First-principles data

Calculations on an Al atom (bonded to 2 C, and to F of the surface) of intact adsorbed AlEt3 on amorphous Al₂O₃ surface at a coverage of 7.2 F atoms per nm² (θ = 0.90 nm⁻²) with r2SCAN on r2SCAN+rVV10 geometries (remark: one small patch, and a learned potential made the glass; the surface is metastable, as it has a lower form; partly dissociated, with a bond stretched by over 18%; a bond of the surface opens) yield a Bader effective charge of aluminum in the ground state of 2.29 e, a final-state partial charge on Al from Bader analysis, including the charge of the core hole of 2.29 e and an adsorbate's uptake of Bader electrons in response to core ionisation (overstates the charge transfer) of 0.13. With r2SCAN on r2SCAN+rVV10 geometries, we obtain for a surface Al atom (bonded to 6 Ni and 4 Al, and to Cl of the adsorbate; 0.1 Å below the adsorbate-free surface's top heavy atom; one of 3 alike) beside reacted WCl6 (split into Cl4W (on Al and Ni) and 2 × Cl (on Al and Ni)) on bare (110) face of NiAl (θ = 1.08 nm⁻²) (remark: other products may be lower) a Bader effective charge of aluminum in the ground state of 1.78 e, a final-state partial charge on Al from Bader analysis, including the charge of the core hole of 0.32 e and a range of initial-state Al 2p3/2 core-level shifts among like atoms (max − min) of 0.23 eV.